Simulation summary

1. In2Ir2NiSiTi3 (Amm2), ordered Pm structure with 30% unlike-atom pairs: SevenNet-0 (machine-learned potential) (remark: doubtful: a label or description may not fit the structure that was computed) energy relative to the Amm2 order 0.000 meV/atom
2. CdPb3SSe3 (Imm2), ordered Imm2 structure with 50% unlike-atom pairs: MS2 (remark: doubtful: it includes the strain energy of another functional's geometry) energy relative to the Amm2 order 8.907 meV/atom
3. ordered ZrI0.5Cl0.5Br2 (Cm), ordered Cm structure with 67% unlike-atom pairs: vdW-DF-cx (remark: doubtful: it includes the strain energy of another functional's geometry) energy relative to the Amm2 order 1.145 meV/atom
4. BCNi2 (Cc): OFR2 (remark: doubtful: it includes the strain energy of another functional's geometry) energy relative to the Amm2 order 23.15 meV/atom
5. TaV3Ir2Co4 (Cmmm): SevenNet-0 (machine-learned potential) (remark: doubtful: the cells may differ in a second way, such as a distortion that only some of them made, so their differences needn't come from the stated change) energy relative to the Amm2 order -54.15 meV/atom
6. Nb3VAu2 (P-1): LDA (remark: doubtful: it includes the strain energy of another functional's geometry) energy relative to the Amm2 order 1.814 meV/atom
7. ordered Mg0.5Cd0.5S0.75Se0.25 (C2): WC (remark: doubtful: it includes the strain energy of another functional's geometry) energy relative to the Amm2 order 0.099 meV/atom
8. Ga2La3Rh2Zn (Imm2): HSE12s (remark: doubtful: it includes the strain energy of another functional's geometry) energy relative to the Amm2 order 0.499 meV/atom
9. Al3HfNiPt2Zr2 (Ima2): GGA-PBEsol (remark: doubtful: the cells may differ in a second way, such as a distortion that only some of them made, so their differences needn't come from the stated change) energy relative to the Amm2 order -3.800 meV/atom
10. ordered Hf0.5Zr1.5MoSi2 (Cm): r2SCAN+SOC (remark: doubtful: it includes the strain energy of another functional's geometry) energy relative to the Amm2 order 0.153 meV/atom
11. Ag2Ge3HgYb3 (Imm2): LAK (remark: doubtful: it includes the strain energy of another functional's geometry) energy relative to the Amm2 order -0.157 meV/atom
12. F7InKTl (Immm), ordered Imm2 structure with 100% unlike-atom pairs: r²SCAN energy relative to the Amm2 order -2.513 meV/atom
13. Sc2ZrNiCu2Ga3 (Imm2): HSE (remark: doubtful: it includes the strain energy of another functional's geometry) energy relative to the Amm2 order -1.187 meV/atom
14. IrPtRu4W2 (C2), C2-type ordering: HSE (remark: doubtful: it includes the strain energy of another functional's geometry) energy relative to the Amm2 order -3.652 meV/atom
15. GaAlB2As4 (Imm2): PBEsol+D3(BJ) (remark: doubtful: it includes the strain energy of another functional's geometry) energy relative to the Amm2 order 41.02 meV/atom
16. C4CrMo2W (Imm2), ordered Imm2 structure with 67% unlike-atom pairs: optB88-vdW (remark: doubtful: it includes the strain energy of another functional's geometry) energy relative to the Amm2 order -0.495 meV/atom